First-principles data

r²SCAN+rVV10 gives an unsupported ($\bar{1}$11) nanosheet comprising 6 cationic layers of m-Hf$_{0.5}$Zr$_{0.5}$O$_2$ (P21/c) (Hf and Zr in alternate planes, bare, doped with 2 N for O and 1 O vacancy per 44 Å² cell, dopants in the outermost cation layer) (remark: not checked against measurements) a mean change on doping in the bond vectors of cation layer 1 (counted from the face near the dopants) of 0.41 Å, a mean change on doping in the bond vectors of cation layer 2 (counted from the face near the dopants) of 0.07 Å, a mean change on doping in the bond vectors of cation layer 3 (counted from the face near the dopants) of 0.02 Å, a mean change on doping in the bond vectors of cation layer 4 (counted from the face near the dopants) of 0.01 Å, a mean change on doping in the bond vectors of cation layer 5 (counted from the face near the dopants) of 0.00 Å and a mean change on doping in the bond vectors of cation layer 6 (counted from the face near the dopants) of 0.00 Å.
r²SCAN predicts that a Zn atom (bonded to 4 O; 3.79 Å from the defect) at an O vacancy holding two H (charge +2; as one H on metal and a hydroxyl; the missing O was bonded to 2 In and 1 Zn; nearest metals In at 1.8 Å, Zn at 2.5 Å, Zn at 2.7 Å, In at 2.8 Å and Zn at 3.2 Å) in non-crystalline In–Ga–Zn oxide with [In]:[Ga]:[Zn] = 2:1:2 (remark: not checked against measurements; a learned potential made the glass; the structure isn't a minimum in HSE06; includes a lasting rearrangement of the glass; without the cell's charged background, about 0.2 eV higher per unit of positive charge; with the core hole its sign may differ) has an initial-state Zn 1s binding-energy shift (relative to its element's mean in the defect-free film) of -0.03 eV and an initial-state Zn 1s binding-energy shift (relative to the same atom without the defect) of -0.04 eV.
RPBE//r²SCAN+rVV10 gives the removal of one surface atom as H2O(g) on (0001) surface of hexagonal La$_2$O$_3$, initially bare, after adsorbing 1.7 HCl per square nanometre (simulation cell with a 1.20 nm² cross-section parallel to the surface) (remark: not checked against measurements; an upper bound) a removal energy (at the easiest site found, with any ligands taken from the surface) of 0.86 eV.
r²SCAN gives an O atom (bonded to 2 Ga and 1 Zn; 3.10 Å from the defect) at an O vacancy (charge +2; the missing O was bonded to 4 Zn; nearest metals Zn at 2.2 Å, Zn at 2.5 Å, Zn at 2.6 Å, Ga at 3.3 Å and Ga at 3.6 Å) in amorphous In-Ga-Zn oxide (In:Ga:Zn = 1:1:2) (remark: not checked against measurements; a learned potential made the glass; without the cell's charged background, about 0.2 eV higher per unit of positive charge; with the core hole its sign may differ) an initial-state O 1s binding-energy shift (relative to its element's mean in the defect-free film) of 0.76 eV and an initial-state O 1s binding-energy shift (relative to the same atom without the defect) of 0.23 eV.